HSE06 ΔSCF on r²SCAN geometries gives a Ga atom (with a share of the trapped electrons; neighbours O at 1.87, 1.93 and 2.06 Å; nearest metal In at 2.85 Å; 1.55 Å from the defect) at an O vacancy (charge 0; the missing O was bonded to 2 In, 1 Ga and 1 Zn; nearest metals Ga at 1.5 Å, Zn at 2.2 Å, In at 2.3 Å, In at 2.8 Å and Ga at 3.3 Å) in InGaZnO4 quenched into the amorphous state at 270 K ps⁻¹ (remark: not checked against measurements; a learned potential made the glass) a gallium 2p core-level binding energy minus its mean value in the film without defects of -0.66 eV.

HSE06 ΔSCF on r²SCAN geometries gives a Ga atom (neighbours O at 1.88, 1.93, 1.93 and 2.14 Å; H at 1.55 Å; nearest metal Ga at 2.88 Å; 1.55 Å from the defect) at an O vacancy holding one H (charge -1; as H on metal; the missing O was bonded to 3 Ga; nearest metals Ga at 1.6 Å, Ga at 1.8 Å, Ga at 2.1 Å, Ga at 3.4 Å and Ga at 3.4 Å) in amorphous gallium-zinc oxide (5:1 Ga:Zn) (remark: not checked against measurements; a learned potential made the glass; metals trap two of the electrons, and in HSE06 such forms are almost never as stable as charge +1; without the cell's charged background, about 0.2 eV higher per unit of positive charge) a gallium 2p core-level binding energy minus its mean value in the film without defects of -0.82 eV.

LAK ΔSCF on r²SCAN geometries predicts that a Ga atom (neighbours O at 1.83, 1.86, 1.86 and 1.86 Å; nearest metal Zn at 3.02 Å) in a-In–Ga–Zn–O with cation ratio In:Ga:Zn = 2:1:2 (sample 2, generated by quenching, no defect introduced) (remark: not checked against measurements; a learned potential made the glass) has a gallium 2p core-level binding energy minus its mean value in the film without defects of -0.01 eV.

HSE06 ΔSCF on r²SCAN geometries predicts that the F_i-P_N complex in wurtzite gallium mononitride (charge +3, atom: Ga with 2 N at 1.83 to 1.85 Å and 1 P at 2.15 Å, 2.2 Å from the defect) (remark: such values missed their lab check, which had only other elements) has a Ga 2p core-level shift relative to the perfect crystal of 1.77 eV.

r²SCAN ΔSCF gives B on Ga's site next to a vacancy of Ga in zinc-blende GaAs (F-43m) (charge -3, atom: Ga with 4 As at 2.42 to 2.49 Å, 3.9 Å from the defect) (remark: such values missed their lab check, which had only other elements; one k-point can split like atoms by about 0.3 eV) a Ga 2p core-level shift relative to the perfect crystal of -0.83 eV, an initial-state component of the gallium 2p XPS chemical shift, referenced to the defect-free host of -0.82 eV and a final-state contribution to the Ga 2p core-level shift relative to the perfect crystal of -0.01 eV.

HSE06 ΔSCF on r²SCAN geometries gives a Ga atom (with a share of the trapped electrons; neighbours O at 1.88, 1.92 and 1.93 Å; nearest metal Ga at 2.57 Å; 1.58 Å from the defect) at an O vacancy (charge 0; the missing O was bonded to 3 Ga; nearest metals Ga at 1.6 Å, Ga at 1.7 Å, Ga at 2.4 Å, Ga at 2.8 Å and Zn at 3.1 Å) in amorphous gallium-zinc oxide (2:1 Ga:Zn) (remark: not checked against measurements; a learned potential made the glass; includes a lasting rearrangement of the glass) a gallium 2p core-level binding energy minus its mean value in the film without defects of -1.27 eV.

HSE06 ΔSCF gives a Ga atom (bonded to 4 O at 1.82 to 1.86 Å; 6.5 Å into the amorphous InGa3Zn2O8 from the interface) in a stack of amorphous InGa3Zn2O8 with an amorphous HfO2 overlayer (remark: atoms' shifts narrowly missed their lab check; one small model of the interface) a ΔBE(Ga 2p) vs. the amorphous InGa3Zn2O8 interior mean of 0.00 eV.

r²SCAN ΔSCF predicts that As on Ga's site in zinc-blende GaP (F-43m) (charge 0, atom: Ga with 4 P at 2.36 Å, 3.9 Å from the defect) (remark: such values missed their lab check, which had only other elements) has a Ga 2p core-level shift relative to the perfect crystal of 0.04 eV, an initial-state component of the gallium 2p XPS chemical shift, referenced to the defect-free host of 0.06 eV and a final-state contribution to the Ga 2p core-level shift relative to the perfect crystal of -0.02 eV.